Computed values

LDA predicts that perovskite-phase BaSnO$_{3}$ ((111) epilayer with +2% biaxial strain, sp. gr. R$\bar{3}$c, pseudocubic a ≤ b ≤ c) (remark: the same calculation in PBEsol on the r2SCAN+rVV10 structure missed its lab check; functionals give different space groups) has a clamped-ion permittivity ε$_{∞}$,a of 5.01, a b-axis optical permittivity of 5.01 and an optical dielectric constant along the c axis of 5.05. harmonic transition-state theory on rev-vdW-DF2 gives CCCC(a) → 2 C2(a) over the Al/Sc-terminated Al$_{3}$Sc(111) facet (remark: this method missed its lab check on barriers; the surface itself rearranges) a 300 °C reverse rate constant per site at unit coverages, log10(k/s⁻¹) of 0.2. r2SCAN-D4//PBE0-D3(BJ) gives the gas-phase reaction ZrF3(OH) → ZrF3 + OH (remark: not checked against measurements) a BDE_298 of 526.7 kJ mol⁻¹. r²SCAN gives interstitial hydrogen in low-density amorphous InGaZnO$_{4}$ (5.53 g/cm³) (charge -1, H bonded to an O whose In neighbours lie at 2.26, 2.30, 2.46 Å, next O at 2.24 Å from the H) (remark: a learned potential made the glass; this method's wavenumbers just missed their lab check) a harmonic ν(O-H) of 3660 cm^-1, an O-H bond length of 0.970 angstrom and a q$_{Bader}$(H) of 0.55 e. r2SCAN+rVV10 gives trimethylaluminium adsorbed on a full inhibitor layer of acetic acid (bound by AcOH + OH* → C2H3O2* + H2O; 3.4 per nm²), less one molecule per cell, on amorphous SiO$_{2}$ with 4.1 OH/nm² (1.45 nm² supercell) (remark: one patch of a glass that a learned potential made; the slab has a lower form) a closest Al···O contact, Al of the molecule to O of an inhibitor of 1.98 angstrom, a height of the precursor's Al relative to the undisturbed layer's topmost non-H atom of 0.1 angstrom and a net Bader charge on the adsorbed molecule of 0.03 e. r2SCAN on r2SCAN+rVV10 geometries predicts that an Al atom (bonded to 3 C, and to 2 Ni and Al of the surface) of intact adsorbed AlEt3 on bare NiAl (110) substrate (surface coverage 1.08 nm⁻²) has an initial-state Bader charge of Al (no core hole) of 2.05 e, an atoms-in-molecules (AIM) charge on Al with the core vacancy present and its charge counted of 1.44 e and an adsorbate Bader electron gain in the core-hole state (overstates charge transfer) of 1.15. a mean-field microkinetic model on r2SCAN+rVV10//rev-vdW-DF2 (worse than guessing on published processes) gives thermal ALD of RhAl on Al/Rh-terminated RhAl(110) from Rh(C2H4)2Cp, then Al(N(CH3)2)3, then H2 (doses: 10 Pa for 2 s then 100 Pa for 10 s then 100 Pa for 10 s, with 5 s purges) (remark: this model missed its lab check; the model has no sink for the precursor's carbon, so any that stays limits growth; self-limited growth, off the film's composition) a net growth per cycle (GPC) of Al at 400 °C of 5.6 atoms/nm² and a net growth per cycle (GPC) of Rh at 400 °C of 1.8 atoms/nm². PBEsol gives a 3-atom Ir cluster on bare bixbyite In2O3(111) (lowest-energy structure found, surface reactions included) (remark: the same calculation in r2SCAN+rVV10 missed its lab check; it reacts with the surface, and a lower structure may well be missing) a per-atom dissociation energy of the supported cluster into isolated adatoms of 0.92 eV, an energy per atom above the bulk-metal reference of 2.03 eV and a per-atom atomization energy of the supported cluster, to free atoms and the bare surface of 6.34 eV. r2SCAN-D4//ωB97X-D3(BJ) predicts that fragmentation of a free NbH molecule into the Nb⁻ anion and atomic hydrogen upon electron capture (remark: not checked against measurements; an atom's spin-orbit lowering may be too small) has a 0 K thermochemical limit for the reaction of 2.13 eV. one-shot HSE06 on r2SCAN+rVV10 orbitals and geometries predicts that a free-standing (110) slab of tetragonal (P42/nmc) HfO$_{2}$ with 8 cation layers (indices in the a, b, c = 3.6, 3.6, 5.2 Å setting, adsorbate-free) (remark: this method missed its lab check; it may have no barrier to the lower form; only metastable; the k-mesh can miss a band edge) has an ionization energy from the bulk VBM averaged over both surfaces of 8.91 eV. transition-state theory on r2SCAN+rVV10 gives the reaction HfI4 → HfI3* + I* at a full inhibitor layer of acetic acid (bound by AcOH → C2H3O2* + ½ H2; 6.7 per nm²) on clean Cu(111) (1.48 nm² surface unit cell, gas-phase pressure of 10 Pa) (remark: not checked against measurements; a higher saddle may lie on the way; from a constrained structure, not a true saddle; the inhibitors move aside, over an unknown barrier; the top may be a constrained point on the way into the layer; with estimated vibrations) a log10 of the attempt frequency for reaction from the adsorbed state in s⁻¹ at 250 °C of 12.1 and a log10 of the first-order rate constant for reaction of the adsorbed species, in s⁻¹, at 250 °C of 6.7. transition-state theory on optB88-vdW//r2SCAN+rVV10 gives the reaction O-H* + Hf(NEtMe)4 → O-Hf(NEtMe)3* + HNEtMe (Hf(NEtMe)4 = tetrakis(ethylmethylamido)hafnium) on amorphous Al$_{2}$O$_{3}$ with 7.2 OH/nm² (2.22 nm² surface unit cell, gas-phase pressure of 10 Pa) (remark: r2SCAN+rVV10 missed its lab check on sticking probabilities; an upper limit; no saddle was found; one patch of a glass that a learned potential made; the slab has a lower form; with estimated vibrations) a log10 of the probability of reaction per gas-surface collision at 250 °C of 0.0. ωB97M-V//r2SCAN+rVV10 predicts that the ligand transfer F* + Al(CH3)3 → CH3* + AlF(CH3)2, which hands CH3 to a top Ca atom (originally bonded to 7 F) on (111) CaF$_{2}$ surface (1.52 nm² surface cell) (remark: not checked against measurements) has an initial-state adsorption energy E$_{ads}$ (negative values indicate binding) of -1.50 eV. r2SCAN on HSE06 geometries gives Mg on Si's site in beta-Si3N4 [P63/m] (charge 0, spin 1, about Cs symmetry, nucleus: Mg with 4 N at 1.91 to 2.02 Å, part of the defect, 1.98 Å from the atom with the most spin) a site spin magnetisation (Voronoi-cell integration) of -0.004 electrons. harmonic transition-state theory on rev-vdW-DF2 gives the reaction SiCH3* + H* → CH4* + Si* on Ru(0001) (remark: this method missed its lab check on barriers; only an estimate, as no saddle converged) a 200 °C forward rate constant per site at unit coverages, log10(k/s⁻¹) of -10.0, a 300 °C forward rate constant per site at unit coverages, log10(k/s⁻¹) of -5.9, a 400 °C forward rate constant per site at unit coverages, log10(k/s⁻¹) of -3.0 and a 300 °C reverse rate constant per site at unit coverages, log10(k/s⁻¹) of -0.3. r2SCAN+rVV10 gives the band of the Si-H stretch of SiH bonded to three Si (one mode per cell) at the reacting site before the step SbH3(g) → SbH2* + H* (at two bonded surface atoms (bare Si and bare Si)) on otherwise H-terminated Si(110) (cell area 1.3 nm²) (remark: not checked against measurements; this method's intensities are noisy on Si and Ge, and weak ones by twofold or more) an IR intensity per cell with the field normal to the surface of 7.5 km/mol. optB88-vdW//rev-vdW-DF2 predicts that Ir(PF$_{3}$)$_{4}$(ads) → Ir(PF$_{3}$)$_{3}$(ads) + PF$_{3}$(ads) on IrSi(011) with Si termination, axes b < a < c (remark: the same calculation in rev-vdW-DF2 missed its lab check) has a reaction barrier measured from the adsorbed reactant of 0.25 eV. PBEsol on rescaled r2SCAN geometries (VASP) predicts that F interstitial at the (111) ISF in Ag [Fm$\bar{3}$m] (most favorable bulk site taken as the zero of energy) (remark: not checked against measurements) has a relative energy of the site adjacent to 6 silver atoms at a distance of 0.0 Å from the middle of the fault of -0.160 eV. ωB97M-V/C-PCM//B3LYP-D4 gives the aqueous cleavage of the Si-Ge bond of SiH-Ge at a corner of a ten-atom cage cut from silicon and capped with H, as on a (111) face, with Si elsewhere (a cluster model of SiGe) by OH⁻ (3 further explicit waters, etchant at 1 mol/L, an alternative to the lowest path found, associative path) (remark: this method missed its lab check; rough, as a constrained structure stands in for a saddle; ωB97M-V's barriers for Ge and SiGe are far above those from measured etch rates) a maximum Gibbs energy rise from the reactants or any minimum to a later transition state at 25 °C of 53.8 kJ mol⁻¹. B2GP-PLYP-D3(BJ)//ωB97X-D3(BJ) gives the gas-phase dissociative ionization e⁻ + TaHCl2 → TaCl2 + H⁺ + 2 e⁻ (remark: not checked against measurements; a ground state's spin is unsure) a 0 K thermochemical limit for the reaction of 16.59 eV. r2SCAN+rVV10 gives the etch step (*Ge)(*GeH)(*Si)Si(OH) + H2O(g) → (*Ge)(*GeH)Si(OH)2 + *SiH (H2O breaking the Si-Si back bond) on H-terminated Si$_{0.5}$Ge$_{0.5}$(100)-(2×1) with one H per dimer atom (reacting Si initially bonded to O (1.66 Å), Si (2.36 Å), Ge (2.40 Å) and Ge (2.47 Å), breaking the 2.36 Å bond, cell area 1.22 nm²) (remark: one random arrangement of the alloy) a Si-O distance at the transition state (a bond that the reaction forms) of 1.82 Å, a Si-H distance at the transition state (a bond that the reaction forms) of 2.07 Å, an oxygen–hydrogen separation in the transition state for the bond that breaks of 1.04 angstrom, a scissile Si–Si bond length in the transition-state geometry of 3.14 angstrom and a lower-bound value of the transition structure's imaginary frequency of 200 cm^-1. PBEsol at r2SCAN's lattice predicts that a pair made of the hydrogen interstitial and substitutional carbon on the oxygen site (H$_\text{i}$–C$_\text{O}$) in ZrHfO$_{4}$ [Pc] (polar orthorhombic phase, alternating Hf and Zr (001) planes, +1 charge state, 3-fold coordinated O site, C1 symmetry) (remark: the structure may be metastable in r2SCAN) has a H-C bond distance at the defect site of 1.108 angstrom. CCSD(T)//PBE0-D3(BJ) predicts that the gas-phase reaction SnCl3(NEt2) → SnHCl3 + EtN=CHMe (remark: not checked against measurements) has a 298 K reaction enthalpy of 87.2 kJ mol⁻¹. HSE06 predicts that Bi$_{3}$Ni [Pnma] (DFT-r2SCAN optimised structure, b$_{0}$ < a$_{0}$ < c$_{0}$) (remark: without dispersion, so weakly bound layers or chains may lie too far apart) has an average carrier speed at the Fermi level of 5.51 ×10⁵ m/s. r²SCAN predicts that Sn$_{4}$As$_{3}$ [R$\bar{3}$m] (structure optimized with r2SCAN) (remark: without dispersion, so weakly bound layers or chains may lie too far apart) has a ρ₀λ product along a (constant mean free path approximation) of 16.3 ×10⁻¹⁶ Ω m², a c-axis ρ₀λ figure of merit in the constant-mean-free-path approximation of 29.6 ×10⁻¹⁶ Ω m² and a resistivity scaling figure of merit ρλ (constant-λ approximation, from orientation-averaged σ) of 19.1 ×10⁻¹⁶ Ω m². r2SCAN+rVV10 predicts that a free-standing (0001) film of 12 cation layers cut from layered hexagonal (P63/mmc) AlN (indices in the a, b, c = 3.3, 3.3, 4.1 Å setting, adsorbate-free) (remark: not checked against measurements) has a surface energy per unit area (mean of both faces) of 1.2 J/m2, an E − E$_{bulk}$(wurtzite, P63mc) of 326.5 meV per cation, an energy of the crystal that it was cut from relative to the bulk wurtzite (P63mc) phase of 211.8 meV per cation and an absolute electrostatic potential energy difference between the vacuum regions on either side of the slab of 0.00 eV. DD-r2SCAN gives a pair made of the fluorine interstitial and the fluorine interstitial (F$_\text{i}$–F$_\text{i}$) in 4H-SiC (lowest-energy configuration for each charge state) (remark: not checked against measurements) a defect relaxation volume for q = 0 of 16.9 Å^3, a rate of change of formation energy with (001) in-plane biaxial tensile strain at charge 0 of -542 meV/%, a strain sensitivity of the defect formation energy under [100] uniaxial tensile stress, signed minimum over orientations (q = 0) of -287 meV/% and a strain sensitivity of the defect formation energy under [100] uniaxial tensile stress, signed maximum over orientations (q = 0) of -88 meV/%. r2SCAN+rVV10 predicts that a 3-atom Cu cluster on bare GaN(10-10) (unreacted with the surface) (remark: this method missed its lab check) has an energy of the heaped or upright form less the flat-lying form of 1.10 eV. HSE06 predicts that an N atom (bonded to 1 Si at 1.79 Å and 3 Ga at 1.96 to 2.00 Å; 0.7 Å into the GaN from the interface) in a stack of SiO$_{2}$/GaN(1$\bar{1}$00) interface (remark: one small model of the interface) has a ground-state intrinsic atomic orbital (IAO) charge on the nitrogen atom of -0.92 e. ωB97M(2)//PBE0-D3(BJ) gives the gas-phase reaction Si(nBu)F3 → SiHF3 + C4H8 (C4H8: 1-butene) (remark: not checked against measurements) an enthalpy of activation at 298 K (one step) of 333.1 kJ mol⁻¹. transition-state theory on rev-vdW-DF2 on r2SCAN+rVV10 geometries predicts that one Ne atom in glassy ZrO$_{2}$ (remark: not checked against measurements; a learned potential made the glass; uncertain by an order of magnitude or more; a real film may be far more permeable) has a dilute-gas permeability at 25 °C (log10 of the value in mol/(m s Pa), median of 5 cells) of -67.9, a dilute-gas permeability at 200 °C (log10 of the value in mol/(m s Pa), median of 5 cells) of -47.9 and a dilute-gas permeability at 400 °C (log10 of the value in mol/(m s Pa), median of 5 cells) of -37.8. optB88-vdW//rev-vdW-DF2 predicts that Co(cyclo[C(CHCH3)CHCHCHCH])(EtCp) adsorbed on Co(0001) (remark: the same calculation in rev-vdW-DF2 missed its lab check) has a formation energy relative to Co(s), CH$_{4}$(g) and H$_{2}$(g) of 12.68 eV.